Ti at the [001] Σ13 (510) symmetric tilt grain boundary in fcc Al (one impurity atom per 1.22 nm²) was studied in r²SCAN (remark: not checked against measurements; may depend on the cell's size), where its solute energy at the fracture surface, left in place after cleavage, relative to substitutional solution in bulk Al (negative = segregates) equals 1.01 eV.